{"formula": "rhombohedral aluminium fluoride", "case": "tantalum interstitial", "xc": "HSE06", "remark": "a lower state may be missing; spin-orbit coupling matters here, and is left out; less sure for a partly filled d or f shell; the host's gap may be too narrow; this method missed its lab check", "transition level above valence band (+1/0) [eV]": 8.21, "transition level below conduction band (+1/0) [eV]": 2.32}
{"formula": "rhombohedral indium monoselenide", "case": "germanium dopant on a selenium site, on the 3a site with 3 In neighbours at a mean 2.65 Å", "xc": "HSE06", "transition level above valence band (0/-1) [eV]": 0.65, "transition level below conduction band (0/-1) [eV]": 0.50}
{"formula": "3C-silicon carbide", "sg": "No. 216", "case": "aluminum dopant on a carbon site", "xc": "r²SCAN with HSE06 band edges", "remark": "a charge may not be stable; this method missed its lab check", "transition level above valence band (+2/+1) [eV]": 1.02, "transition level below conduction band (+2/+1) [eV]": 1.20}
{"formula": "sinoite (disilicon dinitride oxide)", "case": "platinum interstitial", "xc": "r²SCAN with HSE06 band edges", "remark": "a lower state may be missing; spin-orbit coupling matters here, and is left out; less sure for a partly filled d or f shell; the host's gap may be too narrow", "transition level above valence band (+1/0) [eV]": 2.52, "transition level below conduction band (+1/0) [eV]": 4.10, "transition level above valence band (0/-2) [eV]": 4.46, "transition level below conduction band (0/-2) [eV]": 2.16}
{"formula": "quartz (silica)", "sg": "No. 154", "case": "copper dopant on a silicon site, net spin 4 μB at charge +1 and 3 μB at charge 0", "xc": "DD-r²SCAN", "remark": "the same atoms are lower as another defect", "transition level above valence band (+1/0) [eV]": 2.73, "transition level below conduction band (+1/0) [eV]": 7.85}
{"formula": "hexagonal cadmium selenide", "case": "boron dopant on a selenium site", "xc": "r²SCAN+rVV10 with HSE06 band edges", "remark": "spin-orbit coupling matters here, and is left out", "transition level above valence band (+3/0) [eV]": 0.80, "transition level below conduction band (+3/0) [eV]": 0.79, "transition level above valence band (0/-1) [eV]": 1.04, "transition level below conduction band (0/-1) [eV]": 0.54}
{"formula": "orthorhombic ZrO₂ (zirconium dioxide)", "sg": "No. 29", "case": "rhodium dopant on a zirconium site", "xc": "HSE06", "remark": "less sure for a partly filled d or f shell; the host's gap may be too narrow", "transition level above valence band (+2/+1) [eV]": 0.45, "transition level below conduction band (+2/+1) [eV]": 5.07, "transition level above valence band (+1/0) [eV]": 1.18, "transition level below conduction band (+1/0) [eV]": 4.34, "transition level above valence band (0/-1) [eV]": 1.91, "transition level below conduction band (0/-1) [eV]": 3.62}
{"formula": "zinc-blende boron nitride", "case": "carbon interstitial", "xc": "DD-RSH-CAM", "remark": "a lower state may be missing; this method missed its lab check", "transition level above valence band (-1/-2) [eV]": 5.96, "transition level below conduction band (-1/-2) [eV]": 0.58}
{"formula": "cubic Sc2O3", "sg": "Ia-3", "case": "Sn on Sc's site, on the 8a site with 6 O neighbours at a mean 2.12 Å", "xc": "G₀W₀@r²SCAN + r²SCAN relaxation energies", "remark": "the host's gap may be too narrow; not converged with the cell's size; not checked against measurements", "transition level above valence band (+1/-1) [eV]": 4.71}
{"formula": "triclinic HfZrO₄ (HZO)", "sg": "No. 2", "case": "tungsten dopant on a zirconium site, an ordered alloy", "xc": "HSE06", "remark": "spin-orbit coupling matters here, and is left out; less sure for a partly filled d or f shell; the host's gap may be too narrow", "transition level above valence band (+2/+1) [eV]": 2.83, "transition level below conduction band (+2/+1) [eV]": 2.62, "transition level above valence band (+1/0) [eV]": 3.51, "transition level below conduction band (+1/0) [eV]": 1.94, "transition level above valence band (0/-1) [eV]": 5.23, "transition level below conduction band (0/-1) [eV]": 0.22}
{"formula": "monoclinic InGaZnO₄ (IGZO)", "sg": "No. 10", "case": "complex of a tungsten dopant on an indium site and a gallium vacancy defect, with its cations ordered, in its lowest form at each charge", "xc": "DD-r²SCAN", "remark": "not checked against measurements", "transition level above valence band (+2/+1) [eV]": 1.31, "pressure coefficient of the transition level's height above the valence band (+2/+1) [meV/GPa]": -17, "pressure coefficient of the transition level's depth below the conduction band (+2/+1) [meV/GPa]": 40}
{"formula": "monoclinic Al₇BN₈", "sg": "No. 8", "case": "tantalum dopant on an aluminum site, an ordered alloy, on the 4b site with 4 N neighbours at a mean 1.90 Å", "xc": "DD-RSH-CAM", "remark": "spin-orbit coupling matters here, and is left out; less sure for a partly filled d or f shell", "transition level above valence band (+2/+1) [eV]": 3.84, "transition level below conduction band (+2/+1) [eV]": 2.07, "transition level above valence band (+1/0) [eV]": 4.11, "transition level below conduction band (+1/0) [eV]": 1.81, "transition level above valence band (0/-1) [eV]": 4.71, "transition level below conduction band (0/-1) [eV]": 1.21}
{"formula": "zinc-blende GeSi", "sg": "No. 216", "case": "rhodium dopant on a silicon site", "xc": "HSE06", "remark": "less sure for a partly filled d or f shell", "transition level above valence band (+1/0) [eV]": 0.39, "transition level below conduction band (+1/0) [eV]": 0.71, "transition level above valence band (0/-1) [eV]": 0.79, "transition level below conduction band (0/-1) [eV]": 0.30}
{"formula": "GeSi3", "sg": "P-4m2", "case": "W on Ge's site, an ordered alloy", "xc": "r²SCAN with HSE06 band edges", "remark": "spin-orbit coupling matters here, and is left out; less sure for a partly filled d or f shell; a charge may not be stable; this method missed its lab check", "transition level above valence band (0/-1) [eV]": 0.88, "transition level below conduction band (0/-1) [eV]": 0.04}
{"formula": "interstitial S inside the layer in free-standing monolayer WS2 (2H) under 2% biaxial tension", "xc": "dielectric-dependent range-separated hybrid r²SCAN", "remark": "the same atoms are lower as another defect; such values missed their lab check", "transition level above valence band (+1/0) [eV]": 0.61, "transition level below conduction band (+1/0) [eV]": 1.81, "transition level relative to the vacuum level (+1/0) [eV]": -5.71}
{"formula": "diamond-cubic germanium", "case": "substitutional nickel dopant, net spin 1 μB at charge -1 and 2 μB at charge -2", "experimental value": "Ge (Fd-3m): defect level above the valence band = 0.22 eV (for Ni, double acceptor, first ionization), defect level below the conduction band = 0.299 eV (for Ni, substitutional double acceptor, -/2-, n-type, Arrhenius activation energy, DLTS)", "xc": "r2SCAN", "remark": "the spin is unsure; this method missed its lab check", "transition level above valence band (-1/-2) [eV]": 0.36, "transition level below conduction band (-1/-2) [eV]": 0.09}
{"formula": "tetragonal BTO", "case": "nickel interstitial", "xc": "DD-RSH-CAM", "remark": "the perfect host is probably unstable at 0 K; a lower state may be missing; less sure for a partly filled d or f shell; this method missed its lab check", "transition level above valence band (+3/+2) [eV]": 1.18, "transition level below conduction band (+3/+2) [eV]": 3.16, "transition level above valence band (+2/+1) [eV]": 3.29, "transition level below conduction band (+2/+1) [eV]": 1.05, "transition level above valence band (+1/0) [eV]": 3.64, "transition level below conduction band (+1/0) [eV]": 0.71}
{"formula": "substitutional Re on the Mo site with an adjacent H adatom in freestanding single-layer 2H-MoTe₂", "xc": "dielectric-dependent range-separated hybrid r²SCAN", "remark": "the same atoms are lower as another defect; such values missed their lab check", "transition level above valence band (+2/+1) [eV]": 0.34, "transition level below conduction band (+2/+1) [eV]": 1.56, "transition level relative to the vacuum level (+2/+1) [eV]": -5.06, "transition level above valence band (+1/0) [eV]": 0.96, "transition level below conduction band (+1/0) [eV]": 0.94, "transition level relative to the vacuum level (+1/0) [eV]": -4.44}
{"formula": "cubic In₄AsP₃", "sg": "No. 215", "case": "tantalum interstitial, an ordered alloy", "xc": "HSE06 + a hydrogenic model with r²SCAN's band mass", "remark": "a lower state may be missing; spin-orbit coupling matters here, and is left out; less sure for a partly filled d or f shell; this method missed its lab check", "transition level above valence band (+1/0) [eV]": 1.15, "transition level below conduction band (+1/0) [eV]": 0.00}
{"formula": "cubic gallium phosphide", "case": "chromium dopant on a gallium site", "experimental value": "GaP (F-43m): defect level above the valence band = 0.5 eV (for Cr, donor (0/+), substitutional on cation site), defect level above the valence band = 1.125 eV (for Cr, deep acceptor, Cr3+ (d3)), defect level below the conduction band = 0.5 eV (for Cr, acceptor, one of two levels)", "xc": "HSE06", "remark": "less sure for a partly filled d or f shell; this method missed its lab check", "transition level above valence band (+1/0) [eV]": 0.22, "transition level below conduction band (+1/0) [eV]": 2.04, "transition level above valence band (0/-1) [eV]": 1.00, "transition level below conduction band (0/-1) [eV]": 1.26}
{"formula": "C_Se in free-standing puckered monolayer GeSe", "xc": "r²SCAN+rVV10 + spin-orbit coupling", "remark": "such values missed their lab check", "transition level above valence band (-1/-2) [eV]": 1.69, "transition level below conduction band (-1/-2) [eV]": -0.12, "transition level relative to the vacuum level (-1/-2) [eV]": -3.28}
{"formula": "2H-tungsten diselenide", "sg": "No. 194", "case": "cerium dopant on a tungsten site", "xc": "r²SCAN+rVV10 with HSE06 band edges", "remark": "less sure for a partly filled d or f shell; not checked against measurements", "transition level above valence band (0/-1) [eV]": 0.28, "transition level below conduction band (0/-1) [eV]": 1.22, "transition level above valence band (-1/-2) [eV]": 0.77, "transition level below conduction band (-1/-2) [eV]": 0.73}
{"formula": "free-standing 2H-MoSe₂ monolayer with I at the Se site", "xc": "rev-vdW-DF2", "remark": "such values missed their lab check", "transition level above valence band (+1/0) [eV]": 0.94, "transition level below conduction band (+1/0) [eV]": 0.55, "transition level relative to the vacuum level (+1/0) [eV]": -4.59, "transition level above valence band (0/-1) [eV]": 1.66, "transition level below conduction band (0/-1) [eV]": -0.17, "transition level relative to the vacuum level (0/-1) [eV]": -3.87}
{"formula": "Sb-for-Ga substitution in a freestanding monolayer of GaSe", "xc": "HSE06", "remark": "such values missed their lab check", "transition level above valence band (+2/+1) [eV]": 0.29, "transition level below conduction band (+2/+1) [eV]": 2.56, "transition level relative to the vacuum level (+2/+1) [eV]": -6.02, "transition level above valence band (+1/0) [eV]": 0.83, "transition level below conduction band (+1/0) [eV]": 2.01, "transition level relative to the vacuum level (+1/0) [eV]": -5.48}
{"formula": "beta-gallium(III) oxide", "case": "rhodium dopant on a gallium site, on the 4i site with 6 O neighbours at a mean 2.00 Å", "xc": "HSE06", "remark": "less sure for a partly filled d or f shell; the host's gap may be too narrow", "transition level above valence band (+1/0) [eV]": 1.53, "transition level below conduction band (+1/0) [eV]": 2.69}
{"formula": "anatase titanium dioxide", "case": "phosphorus dopant on an oxygen site", "xc": "DD-RSH-CAM", "remark": "an unsure finite-size correction; this method missed its lab check", "transition level above valence band (+7/+5) [eV]": 3.95, "transition level below conduction band (+7/+5) [eV]": 0.71}
{"formula": "tetragonal hafnia", "case": "nickel interstitial", "xc": "HSE06", "remark": "a lower state may be missing; less sure for a partly filled d or f shell; a charge may not be stable; the host's gap may be too narrow; this method missed its lab check", "transition level above valence band (+4/+3) [eV]": 1.44, "transition level below conduction band (+4/+3) [eV]": 4.88, "transition level above valence band (+3/+2) [eV]": 1.44, "transition level below conduction band (+3/+2) [eV]": 4.87}
{"formula": "zinc-blende gallium antimonide", "sg": "No. 216", "case": "molybdenum interstitial", "xc": "r²SCAN+rVV10 with HSE06 band edges", "remark": "an unsure finite-size correction; a lower state may be missing; spin-orbit coupling matters here, and is left out; less sure for a partly filled d or f shell; a charge may not be stable", "transition level above valence band (+2/+1) [eV]": 0.07, "transition level below conduction band (+2/+1) [eV]": 0.81}
{"formula": "S_Zr in free-standing monolayer 1T-ZrS₂", "xc": "r²SCAN+rVV10 + spin-orbit coupling", "remark": "one charge is never the lowest in HSE06 (negative U); such values missed their lab check", "transition level above valence band (+1/0) [eV]": -0.61, "transition level below conduction band (+1/0) [eV]": 2.10, "transition level relative to the vacuum level (+1/0) [eV]": -7.37, "transition level above valence band (0/-1) [eV]": 1.53, "transition level below conduction band (0/-1) [eV]": -0.04, "transition level relative to the vacuum level (0/-1) [eV]": -5.23}
{"formula": "β-silicon nitride", "case": "complex of antisite silicon on the nitrogen sublattice and a nitrogen vacancy defect, on the N site with 3 Si neighbours at a mean 1.73 Å and the N site with 3 Si neighbours at a mean 1.74 Å, net spin 1 μB at charge +1 and 0 μB at charge 0, in a metastable form at charge 0", "xc": "HISS", "remark": "this method missed its lab check", "transition level above valence band (+1/0) [eV]": 2.56, "transition level below conduction band (+1/0) [eV]": 4.07}
{"formula": "wurtzite AlN", "sg": "P63mc", "case": "Ge on Al's site next to Si on Al's site, in its lowest form at each charge", "xc": "r2SCAN", "remark": "its two charges lie on unlike sites or axes; not checked against measurements", "transition level above valence band (0/-2) [eV]": 4.78, "pressure coefficient of the transition level's height above the valence band (0/-2) [meV/GPa]": 20, "pressure coefficient of the transition level's depth below the conduction band (0/-2) [meV/GPa]": 22}
{"formula": "zinc-blende indium phosphide", "case": "molybdenum dopant on an indium site", "xc": "r²SCAN+rVV10 with HSE06 band edges", "remark": "less sure for a partly filled d or f shell", "transition level above valence band (+1/0) [eV]": 1.06, "transition level below conduction band (+1/0) [eV]": 0.36}